optB88-vdW predicts that Na2ThBr6 in P-31m has a hole mass (harmonic mean over directions) of 1.214 m_e.
r2SCAN predicts that HfRb2BrI5 in No. 107 (remark: doubtful) has a hole mass (harmonic mean over directions) of 0.801 m_e.
PBEsol predicts that Ag2RbKO4 in No. 38 (remark: doubtful) has a hole mass (harmonic mean over directions) of 4.344 m_e.
PBEsol gives cadmium orthogermanate in No. 121 a hole mass (harmonic mean over directions) of 2.234 m_e, a shear modulus (Hill average) of 16.58 GPa, a Young's modulus (Hill average) of 46.08 GPa, an elastic constant C11 of 108.2 GPa and an elastic constant C12 of 75.21 GPa.